{"compound": "C15 Ir₂Th", "system": "(100) surface, alternate slab termination", "method": "r2SCAN", "γ_surf [J m-2]": 2.02}
{"compound": "Pd(100)|NiO|NiO|MgO at +1% strain", "method": "VASP (PBE+U)", "surface work function [eV]": 3.29, "ordering energy (ΔE_ord) [meV]": 64.9, "work of separation W_sep [J m-2]": 0.802}